formula  symmetry  functional  bulk over shear modulus  longitudinal sound speed [km/s]  transverse sound speed [km/s]  mean sound speed [km/s]  Debye temperature [K]  minimum lattice thermal conductivity [W/(m K)]
WBaF₇  No. 14  r2SCAN+U  2.44  2.62  1.35  1.51  181  0.48